Calculations on USbBi (P4/nmm) (+3.6% biaxial strain in the (001) plane, other dimensions held) with HISS yield a density of states within about 0.4 eV of the Fermi level of 0.318 states/eV per atom and a largest spin moment on one atom of 2.085 μB.

With GGA-PBEsol, we obtain for Ba$_2$Pd$_2$Ag intermetallic (C2/c) a bulk modulus of 51 GPa.

Experiment gives unstrained ZrSi (B27, Pnma) a band gap of 0 eV (metallic, no gap). With GGA-PBEsol, we obtain for beta-ZrSi (Cmcm) (-3% uniaxial strain along [001]) a calculated band gap of 0.0 eV.

With GGA-PBEsol, we obtain for the aluminum gallium oxide AlGa$_3$O$_6$ (R3) ((0001)-plane biaxial strain: +2%) a volume of 10 Å³ per atom.

With GFN1-xTB (tight binding), we obtain for PtMo$_3$S$_7$Te (Pm) (+2.4% strain along the [100] axis, no transverse cell relaxation) (remark: doubtful: it relaxed to a cell whose proportions differ from the given one's by over 8%) an energy relative to the unstrained cell of 3.666 meV/atom and a uniaxial stress, positive in tension of 2.452 GPa.

With TPSS, we obtain for Fe$_6$IrPtAl$_8$ intermetallic (I4/mmm) (remark: doubtful) a magnetic moment of 0.2 μB per atom.

Calculations on TiCuSi (P63/mmc) with OFR2 yield a density of states within about 0.2 eV of the Fermi level of 0.405 states/eV per atom.

As measured, Cu2O (Pn-3m) has a band gap of 2.1 eV (direct). With N12, we obtain for Cu$_2$O (cuprous oxide) (Imma) (remark: doubtful: the gap is so narrow that the bands may be crossed or inverted) a calculated smallest direct gap of 0.346 eV.

With optB88-vdW, we obtain for Zr$_5$Sn$_4$ intermetallic (P6$_3$/mcm) a density of states within about 0.4 eV of the Fermi level of 0.585 states/eV per atom.

Calculations on Ru$_6$BSi$_2$ (P$\bar{6}$2m) with HSE06 hybrid DFT yield a calculated band gap of 0.0 eV.

With HSE06 hybrid DFT, we obtain for Lu$_2$Fe$_{17}$ intermetallic (R$\bar{3}$m) a density of states within about 0.4 eV of the Fermi level of 0.334 states/eV per atom, a spin polarisation near the Fermi level of -39.08 % and a largest spin moment on one atom of 3.003 μB.

With WC, we obtain for the manganese palladium antimonide MnPdSb$_4$ (P2/m) (AFM ↑↓↑↓) a magnetic moment of 0.0 μB per atom.